[scalar-relativistic CCSD(T)] an isolated pair of neutral Ca and Sc atoms, lowest electronic state found, spin-unrestricted (remark: unlike r2SCAN's): number of excess majority-spin electrons at a distance of 0.3 Å = 1, number of excess majority-spin electrons at a distance of 1.8 Å = 1, number of excess majority-spin electrons at a distance of 2.4 Å = 1, number of excess majority-spin electrons at a distance of 2.6 Å = 3
[CCSD(T)//ωB97X-D3(BJ)] gas-phase DEA channel SbO(OH) + e⁻ → SbO⁻ + OH (remark: not checked against measurements): thermodynamic threshold (T = 0 K) = 2.23 eV
[rev-vdW-DF2//r2SCAN+rVV10] α-cristobalite SiO2(101) with 4.9 single Si-OH groups per nm², reaction O-H* + SiMe3(OEt) → O-SiMe2(OEt)* + CH4 (first ligand exchange), 1.63 nm² cell (remark: not checked against measurements): energy of adsorption before reaction, with negative values for bound states = -0.82 eV, energy of the separated products relative to the separated reactants = -1.85 eV, energy of reaction from isolated reactants to adsorbed products, before any product desorbs = -2.00 eV, energy required to desorb the gaseous product = 0.15 eV
[rev-vdW-DF2//r2SCAN+rVV10] Ti(OMe)4 adsorbed on bare α-Al2O3(0001), coverage 0.73 per nm², intact (remark: not checked against measurements; counts from the monomer, though the vapour can be largely dimers): adsorption energy, defined as E(adsorbate/surface) − E(surface) − E(free adsorbate) = -4.88 eV
[DFT (PBEsol)] polar Pca2₁ phase of ZrO2 with 12.5 cat.% La and compensating vacancies on 3.12% of O sites, (001) film at +2% biaxial strain, one quasi-random Zr28La4O62 cell, single domain, axis 1 the long one and 3 along the polarization as counted from fluorite (remark: not checked against measurements; the polar phase is strongly distorted): elastic stiffness C11 = 190 GPa, elastic stiffness C22 = 306 GPa, elastic stiffness C33 = 308 GPa, elastic stiffness C23 = 105 GPa, elastic stiffness C13 = 57 GPa, elastic stiffness C12 = 48 GPa
[B3LYP-D4/C-PCM] water-induced splitting of the SiF3-OB(OH)2 cluster (borosilicate glass model) at its Si-O linkage in aqueous medium, 3 further explicit waters, in pure water, associative path (remark: this method missed its lab check): increase in Gibbs energy at 25 °C across the pair of points setting the barrier in ωB97M-V = 23.4 kJ mol⁻¹
[one-shot HSE06 on r2SCAN+rVV10 orbitals and geometries] vacuum-separated ZrO2 (010) slab containing 6 cation planes and constructed from the non-centrosymmetric orthorhombic structure (space group Pca2_1), polar axis c, with 2 × (O added as a peroxide) on each face per 27 Å² cell (remark: this method missed its lab check; the k-mesh can miss a band edge): ionization energy from the bulk VBM averaged over both surfaces = 10.06 eV
[r2SCAN+rVV10] SiMe3(OH) adsorbed on bare W(110), coverage 0.88 per nm², intact: net QTAIM charge of the adsorbate = -0.02 e, change in work function on adsorption (ΔΦ) = -1.12 eV
[rev-vdW-DF2] Rh(EtCp) adsorbed on Rh(111) precovered with 3.0 I per nm², 1.01 nm² cell: net atoms-in-molecules (AIM) charge of the adsorbate = 0.22 e, ΔΦ_ads = -0.51 eV, top harmonic vibrational frequency of the adsorbed species = 3148 1/cm
[rev-vdW-DF2] step in which adsorbed CHCHCHCHCCH and adsorbed O react to give adsorbed CHCCHCHCCH and adsorbed OH on Mo(111): length of the breaking C-H bond in the transition state = 1.38 Å, forming H-O bond distance at the TS = 1.31 Å, imaginary frequency of the transition state (magnitude, rigid slab) = 1399 1/cm, net Bader charge of the adsorbate at the transition state = -3.46 e, ZPE correction to E_a,fwd = -0.16 eV
[PBEsol + defect scattering theory] Pt2Si (space group I4/mmm), Pt-site vacancy (remark: not checked against measurements; spin-orbit coupling would change it): average residual resistivity per at.% over crystal directions, dilute limit = 6.69 μΩ cm per at.%
[ωB97X-D3(BJ)] gaseous PtF2⁻, doublet, anion of: platinum difluoride: center-to-ligand Pt-F separation = 1.940 Å, θ_F-Pt-F = 180 degrees
[DFT-LDA] w-GaN:B with B at 4.17% of cation sites, stress-free, one quasi-random Ga46B2N48 cell, single domain (remark: the same calculation in r2SCAN+rVV10 missed its lab check): piezoelectric coefficient d33 = 2.5 pm/V, piezoelectric coefficient d31 = -1.4 pm/V, piezoelectric coefficient d15 = -3.0 pm/V, film piezoelectric modulus d33,f under substrate clamping, along c = 1.85 pm/V
[RPBE//rev-vdW-DF2] O overlayer of adatoms on Al-terminated Al3Ta(110), 1.4 nm² cell (remark: not checked against measurements; the surface itself rearranges; at best metastable in rev-vdW-DF2; lies above a mixture of thinner and denser layers in rev-vdW-DF2; may be far too high, as forms that rebuild the surface were set aside): adlayer formation energy per adsorbate at 18.6/nm², with gas-phase O2 as the reference state = -3.59 eV, adlayer formation energy per adsorbate at 19.4/nm², with gas-phase O2 as the reference state = -3.59 eV
[transition-state theory on r2SCAN+rVV10] a-C:H with 36 at.% H (modeled as C96H54), one triplet O2 molecule, at one cell's bottleneck, in a ring of 17 C atoms, centred 1.63 Å from the nearest atom of the undisturbed glass, closest contact O to H 1.96 Å (remark: not checked against measurements; the glass is a bond-switching model; the search can miss sites where the gas takes an electron or reacts; a lower path may be missing; uncertain by an order of magnitude or more; a real film may be far more permeable): base-10 logarithm of the gas permeability of that cell in mol/(m·s·Pa) at 200 °C in the dilute limit = -30.6, base-10 logarithm of the gas permeability of that cell in mol/(m·s·Pa) at 400 °C in the dilute limit = -26.1
[r2SCAN+rVV10] tantalum atom replacing hafnium in a free-standing 1T-HfS2 monolayer (remark: not checked against measurements): formation energy when neutral (from bcc Ta and hcp Hf) = 2.43 eV